[HSE06] SnGe3Si10 in R3m: density of states within about 0.4 eV of the Fermi level = 0.047 states/eV per atom
[GGA-PBEsol] CoWP2 in P63/mmc, Al_Co, 1 out of 8: density of states within about 0.4 eV of the Fermi level = 0.400 states/eV per atom
[PBEsol+D3(BJ)] In5NAs3Sb in R3m: density of states within about 0.4 eV of the Fermi level = 0.106 states/eV per atom
[GGA-PBEsol] Pd12Zn3Bi in P4/mmm, neutral V_Pd (site 2 of 5), supercell of 32 atoms: density of states within about 0.4 eV of the Fermi level = 0.783 states/eV per atom
[r²SCAN] FeIn2Se4 in I-42m, Li_Fe, 1 out of 5: density of states within about 0.4 eV of the Fermi level = 0.153 states/eV per atom, spin polarisation near the Fermi level = -92.34 %, net spin moment of the cell = 17 μB, largest spin moment on one atom = 3.534 μB
[GGA-PBEsol] Ca2Pd4AlGe3 in P-4m2: density of states within about 0.4 eV of the Fermi level = 0.523 states/eV per atom
[optB88-vdW] NbZn2Ga in P4/mmm, neutral Zn_Nb, supercell of 32 atoms: density of states within about 0.4 eV of the Fermi level = 0.278 states/eV per atom
[HSE06] Ba3ScSn2O9 in P-3m1, S_O (next to 2 Sn), 1 out of 18: density of states within about 0.4 eV of the Fermi level = 0.436 states/eV per atom
[HISS] Zr6MnSn2 in P-62m, neutral V_Zr (14-fold site), supercell of 27 atoms: density of states within about 0.4 eV of the Fermi level = 0.633 states/eV per atom
[HSE06] Ta in P63/mmc: density of states within about 0.4 eV of the Fermi level = 0.532 states/eV per atom
[r²SCAN] Y2Ir3Zn in R-3m: density of states within about 0.4 eV of the Fermi level = 0.668 states/eV per atom
[HSE06] Hf2Zr3CrN6 in P-3m1: density of states within about 0.4 eV of the Fermi level = 0.263 states/eV per atom, spin polarisation near the Fermi level = -5.02 %, largest spin moment on one atom = 2.466 μB
[r2SCAN+SOC] ZrIrGa2 in Cmcm, Ti substituting for Zr, 1 in 8: density of states within about 0.4 eV of the Fermi level = 0.424 states/eV per atom
[GGA-PBEsol] La2RhBi4 in P-4m2: density of states within about 0.4 eV of the Fermi level = 0.729 states/eV per atom
[rMS-RPBEl] Y4Ag3Ga in R-3m, neutral V_Ag (site 1 of 2), supercell of 32 atoms: density of states within about 0.4 eV of the Fermi level = 0.789 states/eV per atom
[GGA-PBEsol] CrAg3S4 in I-42m, neutral V_Cr, supercell of 32 atoms: density of states within about 0.4 eV of the Fermi level = 0.537 states/eV per atom, spin polarisation near the Fermi level = 13.38 %, largest spin moment on one atom = 0.712 μB